Calculated properties

Calculations on triclinic CH2N4 [P1, No. 1] with r²SCAN+rVV10 shifted to the HSE06 gap yield a static refractive index n(0) of 1.67, a high-frequency dielectric constant of 2.78, a refractive index at a wavelength of 589 nm of 1.69, a long-wavelength Δn of 0.361, a 589 nm birefringence of 0.377 and an Abbe no. of 48.
Calculations on tetragonal sodium thioarsenate [P-421c, No. 114] with r²SCAN shifted to the HSE06 gap yield a static refractive index n(0) of 2.10, a high-frequency dielectric constant of 4.40, a refractive index at a wavelength of 589 nm of 2.19, a long-wavelength Δn of 0.013, a 589 nm birefringence of 0.016 and a direct absorption onset at α = 1 μm⁻¹ of 3.62 eV.
Calculations on monoclinic O7SrV2Zn [P21/c, No. 14] with r²SCAN shifted to the HSE06 gap yield a static refractive index n(0) of 2.01, a high-frequency dielectric constant of 4.06, a refractive index at a wavelength of 589 nm of 2.07, a long-wavelength Δn of 0.142, a 589 nm birefringence of 0.154 and an Abbe no. of 24.
Calculations on KMnSe2 [P-1] with r²SCAN+rVV10 shifted to the HSE06 gap yield a static refractive index n(0) of 2.58, a high-frequency dielectric constant of 6.67, a refractive index at a wavelength of 589 nm of 2.56, a long-wavelength Δn of 0.641, a 589 nm birefringence of 0.899 and a direct absorption onset at α = 1 μm⁻¹ of 1.10 eV.
With r²SCAN+rVV10 shifted to the HSE06 gap, we obtain for orthorhombic K2Se2Zn [Ibam, No. 72] a static refractive index n(0) of 2.06, a high-frequency dielectric constant of 4.24, a refractive index at a wavelength of 589 nm of 2.15, a long-wavelength Δn of 0.084, a 589 nm birefringence of 0.096 and an Abbe no. of 15.
With r²SCAN shifted to the HSE06 gap, we obtain for monoclinic strontium tantalum oxynitride [Cc, No. 9] a static refractive index n(0) of 2.39, a high-frequency dielectric constant of 5.71, a refractive index at a wavelength of 589 nm of 2.55, a long-wavelength Δn of 0.330, a 589 nm birefringence of 0.507 and a direct absorption onset at α = 1 μm⁻¹ of 2.54 eV.
Calculations on SrLaO2(O2) [Cm] with r²SCAN shifted to the HSE06 gap yield a static refractive index n(0) of 1.96, a high-frequency dielectric constant of 3.83, a refractive index at a wavelength of 589 nm of 2.58, a long-wavelength Δn of 0.212, a 589 nm birefringence of 0.142 and a direct absorption onset at α = 1 μm⁻¹ of 2.08 eV.
With r²SCAN shifted to the HSE06 gap, we obtain for orthorhombic CsF6RhSr [Imma, No. 74] a static refractive index n(0) of 1.57, a high-frequency dielectric constant of 2.47, a refractive index at a wavelength of 589 nm of 1.59, a long-wavelength Δn of 0.034, a 589 nm birefringence of 0.057 and an Abbe no. of 33.
With r²SCAN shifted to the HSE06 gap, we obtain for Zn2InGaO5 [P63/mmc] a static refractive index n(0) of 1.92, a high-frequency dielectric constant of 3.67, a refractive index at a wavelength of 589 nm of 1.96, a long-wavelength Δn of 0.004, a 589 nm birefringence of 0.002 and an Abbe no. of 22.
Experiment gives Al6MgO10 (spinel, Fd-3m) a refractive index of 1.7266 (at 589 nm, synthetic, MgO.3Al2O3). Calculations on monoclinic Al6MgO10 [Cm, No. 8] with r²SCAN shifted to the HSE06 gap yield a static refractive index n(0) of 1.68, a high-frequency dielectric constant of 2.82, a refractive index at a wavelength of 589 nm of 1.69, a long-wavelength Δn of 0.009, a 589 nm birefringence of 0.008 and an Abbe no. of 79.
Calculations on Mg2In3CrS8 [R-3m] with r²SCAN shifted to the HSE06 gap yield a static refractive index n(0) of 2.43, a high-frequency dielectric constant of 5.89, a refractive index at a wavelength of 589 nm of 2.58, a long-wavelength Δn of 0.046, a 589 nm birefringence of 0.060 and a direct absorption onset at α = 1 μm⁻¹ of 2.91 eV.
Calculations on orthorhombic BaNiO5Tb2 [Immm, No. 71] with r²SCAN+U shifted to the HSE06 gap yield a static refractive index n(0) of 2.03, a high-frequency dielectric constant of 4.11, a refractive index at a wavelength of 589 nm of 2.07, a long-wavelength Δn of 0.035, a 589 nm birefringence of 0.038 and an Abbe no. of 35.
Calculations on NaBiCoF6 [P-31c] with r²SCAN+U shifted to the HSE06 gap yield a static refractive index n(0) of 1.61, a high-frequency dielectric constant of 2.58, a refractive index at a wavelength of 589 nm of 1.63, a long-wavelength Δn of 0.004, a 589 nm birefringence of 0.003 and an Abbe no. of 40.
Calculations on CeTa3O9 [C2/m] with r²SCAN+U shifted to the HSE06 gap yield a static refractive index n(0) of 2.15, a high-frequency dielectric constant of 4.64, a refractive index at a wavelength of 589 nm of 2.21, a long-wavelength Δn of 0.097, a 589 nm birefringence of 0.105 and a direct absorption onset at α = 1 μm⁻¹ of 2.83 eV.
With r²SCAN+rVV10 shifted to the HSE06 gap, we obtain for Tl2(C2H2O4)(C2O4) [P21/c] a static refractive index n(0) of 1.83, a high-frequency dielectric constant of 3.37, a refractive index at a wavelength of 589 nm of 1.87, a long-wavelength Δn of 0.139, a 589 nm birefringence of 0.151 and an Abbe no. of 29.
Calculations on monoclinic MoN8Na4Pu3 [Cm, No. 8] with r²SCAN shifted to the HSE06 gap yield a static refractive index n(0) of 4.93, a high-frequency dielectric constant of 24.3, a refractive index at a wavelength of 589 nm of 2.77, a long-wavelength Δn of 4.503, a 589 nm birefringence of 0.559 and a direct absorption onset at α = 1 μm⁻¹ of 0.42 eV.
Calculations on rhombohedral Br8CsPuZn2 [R-3, No. 148] with r²SCAN+rVV10 shifted to the HSE06 gap yield a static refractive index n(0) of 1.80, a high-frequency dielectric constant of 3.23, a refractive index at a wavelength of 589 nm of 1.83, a long-wavelength Δn of 0.017, a 589 nm birefringence of 0.018 and an Abbe no. of 37.
Calculations on Ca4Ru6O19 [I23] with r²SCAN shifted to the HSE06 gap yield a static refractive index n(0) of 2.85, a high-frequency dielectric constant of 8.13, a refractive index at a wavelength of 589 nm of 3.73, a direct absorption onset at α = 1 μm⁻¹ of 1.79 eV, a calculated excess of the optical onset over the energy gap of 0.01 eV and a direct absorption onset at α = 10 μm⁻¹ of 2.00 eV.
With r²SCAN shifted to the HSE06 gap, we obtain for monoclinic AlGaO3 [C2/m, No. 12] a static refractive index n(0) of 1.77, a high-frequency dielectric constant of 3.13, a refractive index at a wavelength of 589 nm of 1.79, a long-wavelength Δn of 0.024, a 589 nm birefringence of 0.027 and an Abbe no. of 58.
With r²SCAN shifted to the HSE06 gap, we obtain for monoclinic O4Se4TiY4 [C2/m, No. 12] a static refractive index n(0) of 2.67, a high-frequency dielectric constant of 7.13, a refractive index at a wavelength of 589 nm of 2.34, a long-wavelength Δn of 0.612, a 589 nm birefringence of 0.717 and a direct absorption onset at α = 1 μm⁻¹ of 1.31 eV.
With r²SCAN+rVV10 shifted to the HSE06 gap, we obtain for Tl2HgCl2F2 [I4/mmm] a static refractive index n(0) of 2.01, a high-frequency dielectric constant of 4.02, a refractive index at a wavelength of 589 nm of 2.07, a long-wavelength Δn of 0.145, a 589 nm birefringence of 0.173 and an Abbe no. of 21.
Calculations on Li3Mg2UO6 [C2/m] with r²SCAN+U shifted to the HSE06 gap yield a static refractive index n(0) of 1.86, a high-frequency dielectric constant of 3.46, a refractive index at a wavelength of 589 nm of 1.89, a long-wavelength Δn of 0.083, a 589 nm birefringence of 0.089 and an Abbe no. of 41.
With r²SCAN shifted to the HSE06 gap, we obtain for monoclinic MnRb3S6Sc2 [C2/m, No. 12] a static refractive index n(0) of 2.37, a high-frequency dielectric constant of 5.61, a refractive index at a wavelength of 589 nm of 2.70, a long-wavelength Δn of 0.322, a 589 nm birefringence of 0.757 and a direct absorption onset at α = 1 μm⁻¹ of 1.46 eV.
Calculations on orthorhombic Mn2O6Pu [Pnnm, No. 58] with r²SCAN+U shifted to the HSE06 gap yield a static refractive index n(0) of 2.77, a high-frequency dielectric constant of 7.68, a refractive index at a wavelength of 589 nm of 2.79, a long-wavelength Δn of 0.501, a 589 nm birefringence of 1.027 and a direct absorption onset at α = 1 μm⁻¹ of 1.27 eV.